formula  space group  case  experiment  method  remark  result
ordered In0.75Ga0.25Se  No. 6  -  -  r²SCAN+D3(BJ)  -  average volume per atom 28 Å³ per atom
AgNiPt2  No. 123  (110) slab, film thickness 7.7 Å  -  optPBE-vdW  doubtful: it includes the strain energy of another functional's geometry  surface energy 1.7 J/m2
RhAsS  No. 29  (010) slab, film thickness 5.8 Å  bulk RhAsS (phase not stated): band gap = 1.2 eV  HSE  -  calculated energy band gap 0.9 eV
Ga2Cu2MgSr  No. 164  (11-20) slab, film thickness 4.3 Å  -  GGA-PBEsol  -  surface energy 1.0 J/m2
Cu4PdTa  No. 216  -  -  r²SCAN+SOC  -  density of states within about 0.4 eV of the Fermi energy 0.449 states/eV per atom
Cd7MgSe3Te5  No. 8  -  -  r²SCAN  -  lattice constant a 14.74 Å; cell length b 9.011 Å; unit cell dimension c 7.814 Å
AlZn2AgSe4  No. 42  -  -  HSE  -  electron effective mass m* 0.15 mₑ
Sn2Zn2CaSr  No. 156  -  -  PET-OMAD-S (machine-learned potential)  -  average volume per atom 24 Å³ per atom
ZnCdBeTe3  No. 156  neutral tellurium on the zinc site (Te_{Zn}), 24-atom simulation cell, with respect to the elemental phases  -  GGA-PBEsol  -  formation energy 2.6 eV
ordered SnAs0.8P0.2  No. 139  (110) slab, film thickness 11.3 Å  -  r²SCAN  -  density of states within about 0.2 eV of the Fermi energy 0.369 states/eV per atom
In2Pd9La  No. 123  neutral missing palladium atom (V_{Pd}) (site 1 of 4), calculated in a cell of 24 atoms  -  r²SCAN  -  density of states within about 0.4 eV of the Fermi energy 0.594 states/eV per atom
Sc2Pt2Ga  Immm  -  -  HSE  doubtful: it includes the strain energy of another functional's geometry  ΔHf -1.2 eV atom⁻¹
HgScRbBr6  No. 149  neutral missing bromine atom (V_{Br}), 27-atom simulation cell, with respect to the elemental phases  -  HSE  doubtful: it includes the strain energy of another functional's geometry  formation energy 2.1 eV
Zr2MnIn2S6  No. 12  -  -  AM05  not the ground state  largest single-site spin moment (m_max) 4.414 μB
CdTiTeO6  P312  (11-20) surface, 10.3 Å film  -  HSEsol  doubtful: it includes the strain energy of another functional's geometry  surface energy 1.3 J/m2
RhKSe2  No. 160  (11-20) slab, film thickness 3.8 Å  -  r²SCAN  -  surface energy 0.5 J/m2